diamond cubic Si (space group Fd-3m), interstitial Ge, charge +1, spin 1/2, about C3v symmetry, nucleus: Si with 4 Si at 2.35 to 2.41 Å, 2.97 Å from the atom with the most spin, mean of 3 alike by PBEsol on HSE06 geometries (remark: this charge is never the stable one; probably depends on the cell's size) → net spin on the atom (in its Voronoi cell) 0.017 electrons
HfSiO4 (space group I4_1/amd, No. 141), B-for-Si substitution (B_Si), charge +1, spin 1, about C2v symmetry, nucleus: Hf with 8 O at 2.05 to 2.32 Å, 2.32 Å from the atom with the most spin, mean of 2 alike by DD-PBE0 on HSE06 geometries (remark: a lower, rearranged state exists) → net spin on the atom (in its Voronoi cell) -0.007 electrons
beta-Si3N4, O at an interstitial site (O_i), charge +1, spin 1/2, about C1 symmetry, nucleus: Si with 4 N at 1.69 to 1.80 Å, 1.8 Å from the atom with the most spin, the higher in isotropic coupling's size of 2 such by r2SCAN on HSE06 geometries → net spin on the atom (in its Voronoi cell) -0.006 electrons
sinoite (Si2N2O), antisite O on the N sublattice (O_N), charge 0, spin 1/2, about C1 symmetry, nucleus: Si with 1 O at 1.62 Å and 2 N at 1.75 Å, with the most spin by r2SCAN on HSE06 geometries (remark: this charge is never the stable one) → net spin on the atom (in its Voronoi cell) 0.624 electrons
monoclinic HfO2, interstitial O (O_i), charge +1, spin 1/2, about C1 symmetry, nucleus: Hf with 7 O at 2.05 to 2.26 Å, 3.22 Å from the atom with the most spin by PBEsol on HSE06 geometries → net spin on the atom (in its Voronoi cell) 0.001 electrons
4H-SiC (space group P63mc), F on C's site next to a vacancy of C, 4H polytype, charge 0, spin 1/2, on the quasi-cubic site of C and the quasi-cubic site of C, about C1 symmetry, nucleus: Si with 4 C at 1.85 to 1.90 Å, 2.9 Å from the atom with the most spin by DD-PBE0 on HSE06 geometries → net spin on the atom (in its Voronoi cell) 0.027 electrons
zinc-blende SiGe (space group F-43m), C on Si's site next to a vacancy of Si, an ordered alloy, charge -1, spin 1/2, about Cs symmetry, nucleus: C with 4 Ge at 2.07 to 2.09 Å, part of the defect, 4.51 Å from the atom with the most spin by PBEsol on HSE06 geometries (remark: the ground state is unsure; may be spin-contaminated) → net spin on the atom (in its Voronoi cell) -0.001 electrons
ordered Hf0.5Zr0.5O2 (space group Pc, No. 7), Ti-for-Hf substitution (Ti_Hf), polar orthorhombic phase, Hf and Zr in alternate (001) planes, charge +1, spin 1/2, about C1 symmetry, nucleus: Zr with 7 O at 2.03 to 2.29 Å, 2.29 Å from the atom with the most spin by r2SCAN on HSE06 geometries (remark: a lower, rearranged state exists) → net spin on the atom (in its Voronoi cell) -0.005 electrons
monoclinic ZrO2, Cu-for-Zr substitution (Cu_Zr), charge 0, spin 1/2, about C1 symmetry, nucleus: Zr with 7 O at 2.08 to 2.18 Å, 2.08 Å from the atom with the most spin by PBEsol on HSE06 geometries → net spin on the atom (in its Voronoi cell) -0.016 electrons
alpha-quartz SiO2 (space group P3221), P on Si's site next to a vacancy of Si, charge 0, spin 1/2, about C1 symmetry, nucleus: Si with 4 O at 1.61 to 1.62 Å, 3.11 Å from the atom with the most spin by PBEsol on HSE06 geometries → net spin on the atom (in its Voronoi cell) 0.000 electrons
anatase TiO2, Fe-for-Ti substitution (Fe_Ti), charge -1, spin 5/2, about D2d symmetry, nucleus: Ti with 6 O at 1.90 to 2.00 Å, 3.03 Å from the atom with the most spin, mean of 4 alike by r2SCAN on HSE06 geometries → net spin on the atom (in its Voronoi cell) 0.007 electrons
ZrSiO4 (space group I41/amd), vacancy of O, charge -1, spin 1/2, about Cs symmetry, nucleus: Zr with 7 O at 2.21 to 2.37 Å, with the most spin by DD-PBE0 on HSE06 geometries → net spin on the atom (in its Voronoi cell) 0.691 electrons